Simulation summary

When Zn-site Ge in wurtzite zinc oxide [P6_3mc] (defect charge +2, concentration 1e20 cm⁻³, carrier-phonon scattering not included) is calculated with HSE06 (partly with r2SCAN force constants) + T-matrix and Boltzmann transport (remark: the same calculation in r2SCAN missed its lab check on dopants that give free carriers; the defect's scattering is probably a little low; the longest shear waves are probably too slow), the mean phonon-defect scattering rate (0.5 THz) is 0.010 ns⁻¹ and the mean phonon-defect scattering rate (1 THz) is 0.19 ns⁻¹.
We ran ωB97M-V/SMD//B3LYP-D4 on the first transition state in the aqueous cleavage of the Zr-N bond of Zr(OH)3-NH2 (a cluster model of the oxidised surface of a nitride of Zr) by HCl (3 further explicit waters, etchant at 1 mol/L, its parts already together, a path on which the metal first binds the new group; at this point: Zr-Cl forms) and found that its Zr-N Wiberg bond order (bond to the leaving group) is 0.39, its intrinsic atomic orbital charge on the central Zr is 1.72 e, its intrinsic atomic orbital charge on the leaving N is -0.78 e and its Zr-Cl Wiberg bond order (forming bond) is 0.13.